DFT results

Within DD-PBE0 on HSE06 geometries, the oxygen-nitrogen pair (Oᵢ–N_{Si}) in c-Si (charge 0, spin 1/2, about C1 symmetry, nucleus: N with 3 Si at 1.79 to 1.85 Å, part of the defect, 3.21 Å from the atom with the most spin) is found to have an isotropic ¹⁴N hyperfine coupling a of 23.7 MHz, an axial ¹⁴N hyperfine coupling b (A∥ = a + 2b) of 1.53 MHz, a quadrupole coupling eQVzz/h of ¹⁴N of -2.71 MHz and a net spin on the atom (in its Voronoi cell) of 0.055 electrons.
A nitrogen vacancy (V_{N}) in wurtzite AlN (P6₃mc) (charge +2, spin 1/2, about C3v symmetry, nucleus: N with 4 Al at 1.84 to 1.91 Å, 1.84 Å from the atom with the most spin, mean of 3 alike) was studied in PBEsol on HSE06 geometries, where its isotropic ¹⁴N hyperfine coupling a equals 4.51 MHz, its axial ¹⁴N hyperfine coupling b (A∥ = a + 2b) equals 1.64 MHz, its quadrupole coupling eQVzz/h of ¹⁴N equals 0.45 MHz and its net spin on the atom (in its Voronoi cell) equals 0.032 electrons.
The vacancy-oxygen pair (V_{Ga}–O_{N}) in wurtzite GaN (charge 0, spin 1, about Cs symmetry, nucleus: N with 3 Ga at 1.92 to 1.93 Å, with the most spin, mean of 2 alike) was studied in HSE06 hybrid DFT (remark: the ground state is unsure), where its isotropic ¹⁴N hyperfine coupling a equals 18.2 MHz, its axial ¹⁴N hyperfine coupling b (A∥ = a + 2b) equals 19.0 MHz, its quadrupole coupling eQVzz/h of ¹⁴N equals 4.17 MHz, its field-gradient asymmetry η equals 0.04, its net spin on the atom (in its Voronoi cell) equals 0.839 electrons and its net s spin on the atom (in its PAW sphere) equals 0.023 electrons.
Within DD-PBE0 on HSE06 geometries, the oxygen-nitrogen pair (Oᵢ–N_{C}) in 4H-CSi (4H polytype, charge 0, spin 1/2, on the quasi-cubic site of C, about Cs symmetry, nucleus: N with 4 Si at 1.81 to 1.95 Å, part of the defect, 1.95 Å from the atom with the most spin) (remark: this charge is never the stable one) is found to have an isotropic ¹⁴N hyperfine coupling a of 52.4 MHz, an axial ¹⁴N hyperfine coupling b (A∥ = a + 2b) of 1.53 MHz, a quadrupole coupling eQVzz/h of ¹⁴N of -1.58 MHz and a net spin on the atom (in its Voronoi cell) of 0.058 electrons.
Within r2SCAN on HSE06 geometries, the vacancy-magnesium pair (V_{N}–Mg_{Si}) in β-N₄Si₃ (charge -2, spin 1/2, on the N site with 3 Si at a mean 1.73 Å, about Cs symmetry, nucleus: N with 3 Si at 1.72 to 1.77 Å, 3.59 Å from the atom with the most spin, mean of 2 alike) (remark: in a test radical the isotropic part was over 25% off the all-electron value) is found to have an isotropic ¹⁴N hyperfine coupling a of 10.4 MHz and an axial ¹⁴N hyperfine coupling b (A∥ = a + 2b) of 0.82 MHz.
Within PBEsol on HSE06 geometries, the vacancy-nitrogen pair (V_{O}–N_{O}) in sinoite (N₂OSi₂) (charge 0, spin 1/2, about Cs symmetry, nucleus: N with 3 Si at 1.72 to 1.73 Å, 2.74 Å from the atom with the most spin, mean of 2 alike) is found to have an isotropic ¹⁴N hyperfine coupling a of 0.82 MHz, an axial ¹⁴N hyperfine coupling b (A∥ = a + 2b) of 2.82 MHz, a quadrupole coupling eQVzz/h of ¹⁴N of -1.73 MHz and a net spin on the atom (in its Voronoi cell) of 0.051 electrons.
Within HSE06 hybrid DFT, the nitrogen-arsenic pair (N_{O}–As_{Si}) in alpha-quartz O₂Si (P3₂21) (charge -1, spin 1/2, about C1 symmetry, nucleus: N with 1 Si at 1.64 Å and 1 As at 1.70 Å, part of the defect, 1.7 Å from the atom with the most spin) (remark: this charge is never the stable one) is found to have an isotropic ¹⁴N hyperfine coupling a of 8.59 MHz, an axial ¹⁴N hyperfine coupling b (A∥ = a + 2b) of 6.14 MHz, a quadrupole coupling eQVzz/h of ¹⁴N of 3.04 MHz, a field-gradient asymmetry η of 0.31, a net spin on the atom (in its Voronoi cell) of 0.099 electrons and a net s spin on the atom (in its PAW sphere) of 0.004 electrons.
An interstitial nitrogen atom (Nᵢ) in B4 OZn (charge +1, spin 1, about Cs symmetry, nucleus: N with 1 O at 1.25 Å and 2 Zn at 2.07 Å, part of the defect and with the most spin) was studied in PBEsol on HSE06 geometries, where its isotropic ¹⁴N hyperfine coupling a equals 12.5 MHz, its axial ¹⁴N hyperfine coupling b (A∥ = a + 2b) equals -14.8 MHz, its quadrupole coupling eQVzz/h of ¹⁴N equals 2.07 MHz and its net spin on the atom (in its Voronoi cell) equals 1.050 electrons.
Within HSE06 hybrid DFT, a carbon substitutional on boron (C_{B}) in c-BN (charge 0, spin 1/2, about C3v symmetry, nucleus: N with 4 B at 1.55 to 1.57 Å, 2.95 Å from the atom with the most spin, mean of 3 alike) (remark: this charge is never the stable one) is found to have an isotropic ¹⁴N hyperfine coupling a of 2.92 MHz, an axial ¹⁴N hyperfine coupling b (A∥ = a + 2b) of 0.15 MHz, a quadrupole coupling eQVzz/h of ¹⁴N of 0.08 MHz, a net spin on the atom (in its Voronoi cell) of 0.001 electrons and a net s spin on the atom (in its PAW sphere) of 0.001 electrons.
The vacancy-nitrogen pair (V_{O}–N_{O}) in monoclinic Ga₂O₃ (charge +2, spin 1/2, on the O site with 4 Ga at a mean 2.01 Å and the O site with 3 Ga at a mean 1.87 Å, about C1 symmetry, nucleus: N with 3 Ga at 1.89 to 1.93 Å, part of the defect and with the most spin) was studied in PBEsol on HSE06 geometries, where its isotropic ¹⁴N hyperfine coupling a equals 28.1 MHz, its axial ¹⁴N hyperfine coupling b (A∥ = a + 2b) equals 37.1 MHz, its quadrupole coupling eQVzz/h of ¹⁴N equals 3.27 MHz and its net spin on the atom (in its Voronoi cell) equals 0.789 electrons.